Computed values

* Ca<sub>3</sub>Ga<sub>2</sub>P<sub>4</sub> (space group C2/c), (110)-oriented surface, P-terminated, with Ga beneath: r²SCAN E<sub>surf</sub> 0.80 J m⁻²
* NaAlSi<sub>2</sub>O<sub>6</sub> jadeite, (100)-oriented surface, terminated by a half-occupied layer of NaAl, with O beneath: r²SCAN E<sub>surf</sub> 1.11 J m⁻²